orthorhombic cobalt titanium fluoride CoTiF8 (Imm2)
functional: r²SCAN+U
density: 3.62 g cm⁻³
formation energy ΔEcp relative to the most competing phases: 42 meV/atom

tetragonal V-Ni compound VNi (P4/mmm)
functional: PBE
magnetic moment per atom: 0.00 μB per atom

tetragonal Pt-Be compound PtBe2 (I4/mmm)
functional: r²SCAN
average volume per atom: 11.4 A^3/atom

orthorhombic molybdenum telluride MoTe3 (Imm2)
functional: r²SCAN+D4
E_form: 0.12 eV/atom

monoclinic iron tin selenide FeSnSe2 (P21/c)
functional: PBE
density: 4.96 g cm⁻³
formation energy ΔEcp relative to the most competing phases: 46 meV/atom
E_coh: 3.66 eV/atom
N(EF): 0.26 per eV per atom

KLuHgTe3 (Cmcm)
functional: PBE0
DFT-PBE0 energy gap Eg: 2.23 eV

KCrO3F (Cc)
functional: r²SCAN+rVV10
E_form: -2.21 eV/atom

orthorhombic mercury tantalum oxide HgTa2O6 (Cmc21)
functional: PBE
E_form: -2.23 eV/atom

monoclinic Lu2OSe2 (P21/m)
functional: r²SCAN+rVV10
magnetic moment per atom: 0.00 μB per atom

rhombohedral Na-Zn-Tl-In compound Na8Zn2Tl3In3 (R3m)
functional: r²SCAN
density: 5.51 g cm⁻³
E_coh: 1.71 eV/atom
N(EF): 0.22 per eV per atom

tetragonal CrCsBr2Cl (P4/mbm)
functional: r²SCAN+U+rVV10
magnetic moment per atom: 0.00 μB per atom

MgMnCl4 (P2/m)
functional: r²SCAN+rVV10
magnetic moment per atom: 0.00 μB per atom

trigonal silver aluminum sulfide AgAlS2 (P3m1)
functional: r²SCAN+rVV10
E_form: -0.85 eV/atom

monoclinic Ti-Mn-Pt compound TiMnPt (P21/m)
functional: r²SCAN
average volume per atom: 15.5 A^3/atom

KCuFe2S4 (P2)
functional: r²SCAN
theoretical bandgap: 0.96 eV

monoclinic strontium vanadium oxide SrV2O6 (C2/c)
functional: r²SCAN
shear modulus of elasticity: 11 GPa
Young's modulus: 29 GPa

orthorhombic rubidium manganese tungsten bromide RbMnWBr6 (Pmma)
functional: r²SCAN+U+rVV10
density: 4.37 g cm⁻³
formation energy ΔEcp relative to the most competing phases: 50 meV/atom

BC8N (R3m)
functional: PBE
density: 3.48 g cm⁻³
formation energy ΔEcp relative to the most competing phases: 212 meV/atom
E_coh: 7.48 eV/atom

monoclinic barium cobalt iron oxide Ba3CoFeO7 (Cm)
functional: r²SCAN+U
E_form: -2.12 eV/atom

cubic potassium uranium oxide KUO3 (Pm-3m)
functional: HSE06
magnetic moment per atom: 0.00 μB per atom

tetragonal gadolinium cobalt silicide GdCo2Si2 (I4/mmm)
functional: PBE
magnetic moment per atom: 0.00 μB per atom

orthorhombic uranium molybdenum boride U2MoB6 (Pbam)
functional: r²SCAN
theoretical bandgap: 0.00 eV

orthorhombic barium copper aluminum germanide BaCu5Al2Ge (Cmcm)
functional: r²SCAN
average volume per atom: 17.3 A^3/atom

rhombohedral Li2MgC2O6 (R-3)
functional: r²SCAN+rVV10
density: 2.68 g cm⁻³
formation energy ΔEcp relative to the most competing phases: 15 meV/atom
E_coh: 5.55 eV/atom